Simulation summary

PBEsol gives O5 Si1 W1 (space group Pm, monoclinic) (+1.5% biaxial strain in the (001) plane, other dimensions held) (remark: doubtful) a directionally averaged hole effective mass (harmonic mean) of 3.567 m₀.
r²SCAN+rVV10 predicts that Ni3 Pd1 (space group Fm-3m, cubic) has a mean density of states in a window of roughly ±0.2 eV centred on EF of 1.025 states/eV per atom, an average Fermi velocity of 3.501 10⁵ m/s, a spin polarization P close to the Fermi level of -74.65 % and a maximum local spin moment of 0.795 μ_B.